First-principles data

At the HSE06 hybrid DFT level, an orthorhombic CsRbAu2(1 1 0) slab (Amm2, No. 38) (12.1 Å film) shows an ionisation energy of 3.00 eV.
According to r2SCAN+rVV10, an ultrathin sheet of MgSnAt4 has an ionisation energy of 5.46 eV.
According to optB86b-vdW, an ultrathin sheet of trigonal Mg2SeI2 (P-3m1, No. 164) (2 layers) has an ionisation energy of 6.24 eV.
According to GGA-PBEsol, a rhombohedral Cd5STe4(11-20) slab (R3m, No. 160) (9.0 Å film) has an ionisation energy of 5.40 eV.
At the HSE06 hybrid DFT level, a monoclinic Tl3In2I5(1 0 0) slab (C2/m, No. 12) (14.0 Å film) (remark: doubtful: the cells may differ in a second way, such as a distortion that only some of them made, so their differences needn't come from the stated change) shows an ionisation energy of 5.74 eV.
According to EV93, the (11-20) surface of Sr2AsI (R-3m) (13.7 Å film) has an ionisation energy of 3.21 eV.
According to r2SCAN meta-GGA, a hexagonal Na3Ba3AsSb2(10-10) slab (P-62m, No. 189) (14.4 Å film) has an ionisation energy of 2.87 eV.
According to TM, a monoclinic Pb2CdSeTe2(1 1 0) slab (C2/m, No. 12) (12.5 Å film) has an ionisation energy of 4.80 eV.
According to HSE06 hybrid DFT, the (11-20) surface of Ba2SeTe (R-3m) (19.0 Å film) has an ionisation energy of 4.41 eV.
At the r2SCAN+D3(BJ)-ATM level, a monoclinic ZrSnS4(1 0 0) slab (P21, No. 4) (6.2 Å film) shows an ionisation energy of 6.93 eV.
At the r2SCAN meta-GGA level, a monoclinic Cd6SSe4Te(1 0 0) slab (C2, No. 5) (12.9 Å film) shows an ionisation energy of 5.92 eV.
At the r2SCAN+D3(BJ) level, an ultrathin sheet of monoclinic W2S3Te (C2/m, No. 12) (2 layers) shows an ionisation energy of 4.41 eV.
At the r2SCAN+rVV10 level, a hexagonal KCuSe(11-20) slab (P63/mmc, No. 194) (8.2 Å film) shows an ionisation energy of 3.96 eV.
At the r2SCAN meta-GGA level, a trigonal RbKZn2P2(11-20) slab (P-3m1, No. 164) (8.1 Å film) shows an ionisation energy of 3.72 eV.
At the r2SCAN+rVV10 level, a tetragonal BeCdSn2As4(1 0 0) slab (I-4, No. 82) (14.5 Å film) shows an ionisation energy of 4.93 eV.
According to r2SCAN meta-GGA, a tetragonal MgCu2GeSe4(1 0 0) slab (I-42m, No. 121) (5.7 Å film) has an ionisation energy of 5.56 eV.
At the r2SCAN meta-GGA level, a monoclinic Sc4N2Se3(0 1 0) slab (C2/m, No. 12) (7.3 Å film) shows an ionisation energy of 5.03 eV.
At the HSE06 hybrid DFT level, an orthorhombic Sc2BiSbO8(0 1 0) slab (Cmmm, No. 65) (10.4 Å film) shows an ionisation energy of 8.41 eV.
At the HISS level, an orthorhombic MgHN(1 1 0) slab (Ama2, No. 40) (3.5 Å film) shows an ionisation energy of 5.64 eV.
According to HSE06 hybrid DFT, a (001) thin film of NaP (about 10 Å thick, with K for the outermost Na) has an ionisation energy of 1.95 eV.
At the DFT-LDA level, an ultrathin sheet of trigonal Sn4TeS7 (P3m1, No. 156) (1 layer) (remark: doubtful) shows an ionisation energy of 6.39 eV.
According to GGA-PBEsol, a rhombohedral KNaHg2Br6(11-20) slab (R-3, No. 148) (7.1 Å film) has an ionisation energy of 6.67 eV.
According to DFT-LDA, an ultrathin sheet of triclinic ZrS2I2 (P-1, No. 2) (3 layers) has an ionisation energy of 6.05 eV.
According to r2SCAN+rVV10, an ultrathin sheet of trigonal PbZnSeTe (P3m1, No. 156) (2 layers) (remark: doubtful) has an ionisation energy of 5.69 eV.
According to GGA-PBEsol, a (11-20) film of CdInSbSe (about 9 Å thick (on the ordered crystal's own axes), with As for the outermost Sb) has an ionisation energy of 5.24 eV.
According to r2SCAN+D3(BJ), the (010) surface of MgLa2IrO6 (P21/c) (11.2 Å film) has an ionisation energy of 4.50 eV.
According to AM05, a rhombohedral Pb4S2SeTe(10-10) slab (R-3m, No. 166) (3.7 Å film) has an ionisation energy of 4.24 eV.
According to SCAN+rVV10, a cubic Ra2Sn(1 1 1) slab (Fm-3m, No. 225) (4.9 Å film) has an ionisation energy of 2.29 eV.
At the GAM level, the (010) surface of AgGaS2 (Pna21) (7.9 Å film) shows an ionisation energy of 6.05 eV.
At the GGA-PBEsol level, a tetragonal LaAuO(1 0 1) slab (P4/nmm, No. 129) (14.1 Å film) shows an ionisation energy of 4.11 eV.
At the HSE12 level, the (110) surface of Al2PSb (I-42d) (10.3 Å film) shows an ionisation energy of 5.82 eV.
According to HSE06 hybrid DFT, a monoclinic Bi2Ge2O7(1 1 0) slab (C2/m, No. 12) (17.0 Å film) has an ionisation energy of 6.95 eV.